According to rev-vdW-DF2, Ni_4 cluster on the clean m-HfO$_{2}$($\bar{1}$11) surface (lowest form found, unreacted with the surface) (remark: the same calculation in r2SCAN+rVV10 missed its lab check; rests on an intact structure that is metastable against reacting with the surface) has a binding energy per atom against isolated adatoms (positive if bound) of 1.31 eV and an energy to detach one atom as an isolated adatom of 2.01 eV.

At the r2SCAN+rVV10 level, a supported Re_3 cluster on bare α-Al$_{2}$O$_{3}$(0001) (lowest form found, unreacted with the surface) (remark: this method missed its lab check) shows a binding energy per atom against isolated adatoms (positive if bound) of 2.43 eV, an energy to detach one atom as an isolated adatom of 3.41 eV, an energy per atom relative to the bulk metal of 3.83 eV and a binding energy per atom against free atoms (positive if bound) of 4.12 eV.

According to DFT-PBEsol, a 4-atom Sn cluster on TiN(111), with a full layer of NH in the places of the next N (lowest form found, unreacted with the surface) (remark: the same calculation in r2SCAN+rVV10 missed its lab check; an idealized termination) has a binding energy per atom against isolated adatoms (positive if bound) of -0.12 eV, an energy to detach one atom as an isolated adatom of 1.07 eV and an energy to split into adsorbed clusters of 2 and 2 atoms of 0.60 eV.

At the HSE06+D3(BJ)//r2SCAN+rVV10 level, a 6-atom Sb cluster on α-cristobalite SiO2(101) with 4.9 single silanols per nm² (lowest form found, unreacted with the surface) (remark: the same calculation in r2SCAN+rVV10 missed its lab check) shows a binding energy per atom against isolated adatoms (positive if bound) of 2.13 eV, a binding energy per atom against free atoms (positive if bound) of 2.43 eV and an energy to split into adsorbed clusters of 4 and 2 atoms of 1.36 eV.

At the DFT-PBEsol level, a cluster of 4 copper atoms on the (100) face of silicon (2×1 reconstruction), with one NH$_{2}$ and one H coadsorbed on every dimer and all NH$_{2}$ lined up on one side of the row (lowest form found, unreacted with the surface) (remark: the same calculation in r2SCAN+rVV10 missed its lab check; an atom lies within the surface; includes the cost of raising sunken adatoms to the surface; rests on an intact structure that is metastable against reacting with the surface) shows a binding energy per atom against isolated adatoms (positive if bound) of 0.46 eV.

At the rev-vdW-DF2 level, Fe_3 on single-layer MoS$_{2}$ (lowest form found, unreacted with the surface) (remark: the same calculation in r2SCAN+rVV10 missed its lab check; rests on an intact structure that is metastable against reacting with the surface) shows a binding energy per atom against isolated adatoms (positive if bound) of 0.48 eV, an energy to detach one atom as an isolated adatom of 0.88 eV, an energy per atom relative to the bulk metal of 2.27 eV and a binding energy per atom against free atoms (positive if bound) of 2.76 eV.

At the r2SCAN+rVV10 level, a 2-atom Ag cluster on bare Ge(100), with buckled dimers (p(2×2)) (lowest form found, unreacted with the surface) (remark: this method missed its lab check; may include a change of the surface itself) shows a binding energy per atom against isolated adatoms (positive if bound) of 0.23 eV and an energy to detach one atom as an isolated adatom of 0.47 eV.

At the DFT-PBEsol level, a 6-atom Mo cluster on bare β-Si3N4(0001) (lowest form found, unreacted with the surface) (remark: the same calculation in r2SCAN+rVV10 missed its lab check; an atom lies within the surface; the program warned about an electronic state; a cluster reacted with the surface in this method; the surface is metastable, as it has a lower form; the flat form isn't level) shows a binding energy per atom against isolated adatoms (positive if bound) of -0.06 eV, an energy to detach one atom as an isolated adatom of -0.17 eV, an energy per atom relative to the bulk metal of 1.16 eV, a binding energy per atom against free atoms (positive if bound) of 5.96 eV, an energy to split into adsorbed clusters of 4 and 2 atoms of -2.09 eV and an energy to split into adsorbed clusters of 3 and 3 atoms of -1.54 eV.

According to r2SCAN+rVV10, cluster of 6 Mo atoms on Cu(100) (lowest form found, unreacted with the surface) (remark: this method missed its lab check) has a binding energy per atom against isolated adatoms (positive if bound) of 1.67 eV, an energy per atom relative to the bulk metal of 1.65 eV, a binding energy per atom against free atoms (positive if bound) of 4.34 eV, an energy to split into adsorbed clusters of 4 and 2 atoms of 1.62 eV and an energy to split into adsorbed clusters of 3 and 3 atoms of 2.58 eV.

According to rev-vdW-DF2, a 2-atom Cu cluster on graphene (lowest form found, unreacted with the surface) (remark: the same calculation in r2SCAN+rVV10 missed its lab check) has a binding energy per atom against isolated adatoms (positive if bound) of 1.11 eV, an energy to detach one atom as an isolated adatom of 2.21 eV, an energy per atom relative to the bulk metal of 2.09 eV and a binding energy per atom against free atoms (positive if bound) of 1.51 eV.

At the DFT-PBEsol level, a cluster of 2 Ti atoms on the clean Ta termination of θ-TaN(0001) (lowest form found, unreacted with the surface) (remark: the same calculation in r2SCAN+rVV10 missed its lab check) shows a binding energy per atom against isolated adatoms (positive if bound) of 0.08 eV, an energy to detach one atom as an isolated adatom of 0.16 eV, an energy per atom relative to the bulk metal of 0.07 eV and a binding energy per atom against free atoms (positive if bound) of 5.75 eV.

At the DFT-PBEsol level, a 3-atom Ni cluster on Ti(0001) (lowest form found, unreacted with the surface) (remark: the same calculation in r2SCAN+rVV10 missed its lab check; the program warned about an electronic state; the slab's magnetism may be an artefact) shows a binding energy per atom against isolated adatoms (positive if bound) of 0.12 eV, an energy to detach one atom as an isolated adatom of 0.24 eV, an energy per atom relative to the bulk metal of -0.26 eV and a binding energy per atom against free atoms (positive if bound) of 5.72 eV.

At the RPBE level, cluster of 4 Sb atoms on Ta(110) (lowest form found, unreacted with the surface) (remark: the same calculation in r2SCAN+rVV10 missed its lab check; a much lower form may have been missed) shows a binding energy per atom against isolated adatoms (positive if bound) of -0.03 eV, an energy to detach one atom as an isolated adatom of -0.06 eV, a binding energy per atom against free atoms (positive if bound) of 3.96 eV and an energy to split into adsorbed clusters of 2 and 2 atoms of -0.05 eV.

According to r2SCAN+rVV10, Mn_6 on single-layer WSe$_{2}$ (lowest form found, unreacted with the surface) (remark: this method missed its lab check; the program warned about an electronic state) has a binding energy per atom against isolated adatoms (positive if bound) of 1.05 eV, an energy to detach one atom as an isolated adatom of 1.22 eV, a binding energy per atom against free atoms (positive if bound) of 1.58 eV, an energy to split into adsorbed clusters of 4 and 2 atoms of 1.85 eV and an energy to split into adsorbed clusters of 3 and 3 atoms of 1.72 eV.

According to r2SCAN+rVV10, a 6-atom Pd cluster on Ru(0001) (lowest form found, unreacted with the surface) (remark: this method missed its lab check; a larger cell may hold a lower, longer shape) has a binding energy per atom against isolated adatoms (positive if bound) of 0.36 eV, an energy to detach one atom as an isolated adatom of 0.60 eV, a binding energy per atom against free atoms (positive if bound) of 4.47 eV, an energy to split into adsorbed clusters of 4 and 2 atoms of 0.89 eV and an energy to split into adsorbed clusters of 3 and 3 atoms of 0.87 eV.

At the r2SCAN+rVV10 level, the ZrN(100)-supported Ni_5 cluster (bare support) (lowest form found, unreacted with the surface) (remark: this method missed its lab check) shows a binding energy per atom against isolated adatoms (positive if bound) of 0.67 eV, an energy to detach one atom as an isolated adatom of 1.18 eV, an energy per atom relative to the bulk metal of 0.86 eV, a binding energy per atom against free atoms (positive if bound) of 3.99 eV and an energy to split into adsorbed clusters of 3 and 2 atoms of 1.31 eV.

According to RPBE, a 2-atom Co cluster on bare β-Mo2N(001) (lowest form found, unreacted with the surface) (remark: the same calculation in r2SCAN+rVV10 missed its lab check; rests on an intact structure that is metastable against reacting with the surface; its magnetic state differs between methods) has a binding energy per atom against isolated adatoms (positive if bound) of -0.01 eV, an energy to detach one atom as an isolated adatom of -0.02 eV, an energy per atom relative to the bulk metal of 1.17 eV and a binding energy per atom against free atoms (positive if bound) of 3.18 eV.

At the r2SCAN+rVV10 level, a 2-atom Ag cluster on bare WC(0001), ending in W (lowest form found, unreacted with the surface) (remark: this method missed its lab check) shows a binding energy per atom against isolated adatoms (positive if bound) of -0.06 eV, an energy to detach one atom as an isolated adatom of -0.13 eV, an energy per atom relative to the bulk metal of 0.13 eV and a binding energy per atom against free atoms (positive if bound) of 3.05 eV.

According to RPBE, cluster of 3 Mo atoms on W(110) (lowest form found, unreacted with the surface) (remark: the same calculation in r2SCAN+rVV10 missed its lab check) has a binding energy per atom against isolated adatoms (positive if bound) of 0.13 eV, an energy to detach one atom as an isolated adatom of 0.25 eV, an energy per atom relative to the bulk metal of 0.47 eV and a binding energy per atom against free atoms (positive if bound) of 5.18 eV.

According to DFT-PBEsol, Mo_3 on monolayer h-BN (lowest form found, unreacted with the surface) (remark: the same calculation in r2SCAN+rVV10 missed its lab check) has a binding energy per atom against isolated adatoms (positive if bound) of 2.88 eV, an energy to detach one atom as an isolated adatom of 3.99 eV, an energy per atom relative to the bulk metal of 4.08 eV and a binding energy per atom against free atoms (positive if bound) of 3.04 eV.

According to r2SCAN+rVV10, a 3-atom Co cluster on monolayer WS2 (lowest form found, unreacted with the surface) (remark: this method missed its lab check; rests on an intact structure that is metastable against reacting with the surface) has a binding energy per atom against isolated adatoms (positive if bound) of 0.42 eV, an energy to detach one atom as an isolated adatom of 0.83 eV and a binding energy per atom against free atoms (positive if bound) of 2.56 eV.

At the rev-vdW-DF2 level, the GaN(10$\bar{1}$0)-supported Sn_2 cluster (bare support) (lowest form found, unreacted with the surface) (remark: the same calculation in r2SCAN+rVV10 missed its lab check) shows a binding energy per atom against isolated adatoms (positive if bound) of 0.27 eV and an energy to detach one atom as an isolated adatom of 0.54 eV.

According to RPBE, a 2-atom Ir cluster on bare C54-TiSi2(001) (lowest form found, including any reaction with the surface) (remark: the same calculation in r2SCAN+rVV10 missed its lab check; may include a change of the surface itself; it reacts with the surface, and a lower structure may well be missing; the thin slab distorts; the surface is metastable, as it has a lower form) has a binding energy per atom against isolated adatoms (positive if bound) of -0.23 eV, an energy per atom relative to the bulk metal of -0.79 eV and a binding energy per atom against free atoms (positive if bound) of 7.32 eV.